PbCu₂SiTe₄ [I222, no. 23] / rev-vdW-DF2 (remark: doubtful: it includes the strain energy of another functional's geometry) / formation energy -0.01 eV/atom
MgCdZn₄Se₆ [P3m1, no. 156] / WC / hole mass (harmonic mean over directions) 0.384 m_e